Calculated properties

Compound, Symmetry, Functional, Density [g/cm³], Cohesive energy [eV/atom], States at Fermi level [per eV per atom]
PtLi₂H₃, Immm, r2SCAN meta-GGA, 6.34, 3.12, 0.081